Computed values

- yttrium aluminum germanide (Y3Al4Ge2) (P-62m, no. 189): SCAN+rVV10 density of states within about 0.2 eV of the Fermi level 0.413 states/eV per atom
- EuAgSeF (P4/nmm, no. 129), uniaxial strain ε = +1% along [110]: PET-OMat-S (machine-learned potential) (remark: without LO-TO splitting) top optical phonon 259 cm⁻¹
- cesium gold cadmium iodide (Cs2AuCdI) (P4/nmm, no. 129), pressure: 6 GPa: HSEsol+SOC computed band gap 0.0 eV
- Si3C (Imm2, no. 44), -4.5% biaxial strain parallel to (001), zero out-of-plane strain: Tersoff (force field) energy relative to the unstrained cell 70.39 meV/atom, mean in-plane stress, positive in tension -18.77 GPa